{"formula": "Zn4S3Te", "sg": "R3m", "case": "-3% uniaxial strain along [0001]", "xc": "DFT-LDA", "E_strained − E_unstrained [meV/atom]": 6.944, "uniaxial stress σ (positive in tension) [GPa]": -3.480}
{"formula": "Cu₃Al₅", "sg": "Pmm2, orthorhombic", "xc": "r²SCAN", "near-Fermi-level density of states (DOS, window half-width ≈ 0.2 eV) [states/eV per atom]": 0.315}
{"formula": "C", "sg": "Fd3̄m, cubic", "xc": "GGA-PBEsol", "remark": "without LO-TO splitting", "highest Γ-point phonon frequency [cm-1]": 1306, "experiment": "highest zone-centre phonon 1332 cm⁻¹ (diamond, single crystal, Raman)"}
{"formula": "InGa₂AlN₂As₂", "sg": "Pm, monoclinic", "case": "cell parameters taken from InGa₂AlN₂P₂", "xc": "HISS", "near-Fermi-level density of states (DOS, window half-width ≈ 0.2 eV) [states/eV per atom]": 0.053}